PBEsol gives C at the asymmetric 31° grain boundary (-5 -3 4)/(-3 2 1) in θ-CuAl2 (lowest arrangement found, 1.81 solute atoms per nm²) (remark: not checked against measurements) a segregation energy from its most stable site in bulk CuAl2 (negative if bound) (mean per solute atom) of -0.73 eV.